{"formula": "(0001) hexagonal AlSc3 surface", "sg": "P6_3/mmc", "case": "9.9 Å slab", "xc": "GGA-PBEsol", "density of states within about 0.2 eV of the Fermi level [states/eV per atom]": 1.629}